TiMoC(11$\bar{2}$0) surface (space group #156), 7.5 Å thick
functional: RPBE
average DOS within approximately ±0.2 eV of the Fermi level: 0.786 states/eV per atom

B2 MgAg (space group Pm-3m), (110) surface, 9.3 Å film
functional: DFT-LDA
average DOS within approximately ±0.2 eV of the Fermi level: 0.316 states/eV per atom

PtCuAl$_{4}$(11$\bar{2}$0) surface (space group #166), 4.1 Å thick
functional: r2SCAN+SOC
average DOS within approximately ±0.2 eV of the Fermi level: 0.535 states/eV per atom

PtS$_{2}$ (platinum disulphide) (space group #205), (110) slab, 10.3 Å thick
functional: r²SCAN
average DOS within approximately ±0.2 eV of the Fermi level: 0.520 states/eV per atom

Ba$_{3}$Al$_{2}$Si$_{2}$(100) surface (space group #71), 6.4 Å thick
functional: r2SCAN+rVV10
average DOS within approximately ±0.2 eV of the Fermi level: 0.585 states/eV per atom

MnNi2Al (space group Fm-3m), (110) surface, 4.0 Å film
functional: DFT-LDA
average DOS within approximately ±0.2 eV of the Fermi level: 0.717 states/eV per atom
spin polarization ratio near the Fermi energy: -9.27 %
largest local magnetic moment (spin contribution): 3.731 μB

ScHfRu$_{2}$(110) surface (space group #123), 4.6 Å thick
functional: GGA-PBEsol
average DOS within approximately ±0.2 eV of the Fermi level: 1.063 states/eV per atom

YTaSi$_{2}$(010) surface (space group #26), 10.6 Å thick
functional: RPBE
average DOS within approximately ±0.2 eV of the Fermi level: 0.590 states/eV per atom

Y$_{5}$Ru$_{2}$(001) surface (space group #15), 10.7 Å thick
functional: GGA-PBEsol
average DOS within approximately ±0.2 eV of the Fermi level: 0.806 states/eV per atom

Ag$_{2}$CuSn(100) surface (space group #31), 9.2 Å thick
functional: GGA-PBEsol
average DOS within approximately ±0.2 eV of the Fermi level: 0.235 states/eV per atom

ZrV$_{2}$N$_{3}$(10$\bar{1}$0) surface (space group #164), 7.8 Å thick
functional: GGA-PBEsol
average DOS within approximately ±0.2 eV of the Fermi level: 0.557 states/eV per atom

CoNiB (space group #46)
functional: GGA-PBEsol
average DOS within approximately ±0.2 eV of the Fermi level: 1.001 states/eV per atom
largest local magnetic moment (spin contribution): 0.274 μB

rock-salt InN (space group Fm-3m), (110) surface, 6.6 Å film
functional: revPBE
average DOS within approximately ±0.2 eV of the Fermi level: 0.180 states/eV per atom

Hf$_{3}$C$_{2}$N(001) surface (space group #139), 13.7 Å thick
functional: AM05
average DOS within approximately ±0.2 eV of the Fermi level: 0.162 states/eV per atom

AgIn, (100)-cut slab, ~7 Å thick, indexed on the ordered crystal's axes, outermost In replaced by Al
functional: DFT-LDA
average DOS within approximately ±0.2 eV of the Fermi level: 0.356 states/eV per atom

WP (tungsten monophosphide) (space group #187), (11$\bar{2}$0) slab, 8.0 Å thick
functional: GGA-PBEsol
average DOS within approximately ±0.2 eV of the Fermi level: 0.737 states/eV per atom

Co (cobalt metal), (0001)-cut slab, thickness ≈ 14 Å, Ni substituted for the outermost Co
functional: r²SCAN
average DOS within approximately ±0.2 eV of the Fermi level: 0.856 states/eV per atom
spin polarization ratio near the Fermi energy: -68.73 %
largest local magnetic moment (spin contribution): 1.983 μB

Au$_{3}$Bi(100) surface (space group #59), 4.6 Å thick
functional: RPBE
remark: doubtful
average DOS within approximately ±0.2 eV of the Fermi level: 0.320 states/eV per atom

PTaC$_{2}$(11$\bar{2}$0) surface (space group #160), 15.2 Å thick
functional: rev-vdW-DF2
remark: doubtful: the cells may differ in a second way, such as a distortion that only some of them made, so their differences needn't come from the stated change
average DOS within approximately ±0.2 eV of the Fermi level: 0.487 states/eV per atom

Sr (strontium), (311)-cut slab, ca. 8 Å thick
functional: rSCAN
average DOS within approximately ±0.2 eV of the Fermi level: 1.496 states/eV per atom

AuCuSb(010) surface (space group #25), 14.7 Å thick
functional: DFT-LDA
average DOS within approximately ±0.2 eV of the Fermi level: 0.355 states/eV per atom

ullmannite (nickel antimonide sulfide), (001) slab, 11.7 Å thick
functional: GGA-PBEsol
average DOS within approximately ±0.2 eV of the Fermi level: 0.431 states/eV per atom

TiTaNbC$_{3}$(11$\bar{2}$0) surface (space group #156), 6.2 Å thick
functional: GGA-PBE
average DOS within approximately ±0.2 eV of the Fermi level: 0.458 states/eV per atom

Fe$_{2}$CoNi (space group #51)
functional: r²SCAN
average DOS within approximately ±0.2 eV of the Fermi level: 0.828 states/eV per atom
spin polarization ratio near the Fermi energy: -70.24 %
largest local magnetic moment (spin contribution): 2.836 μB